DFT results

| Crystal | System | Method | Remark | NQCC C_Q for ¹⁷O [MHz] |
|---|---|---|---|---|
| amorphous In-Ga-O with In:Ga = 1:5 | O atom (bonded to 1 In and 2 Ga; 3.18 Å from the defect) at interstitial H (charge -1; as H on metal; nearest metals Ga at 1.6 Å, Ga at 2.3 Å, Ga at 2.4 Å, Ga at 2.8 Å and Ga at 3.0 Å) | HSE06 on r2SCAN geometries | such values missed their lab check; a learned potential made the glass; usually not the lowest form at this charge | 4.80 |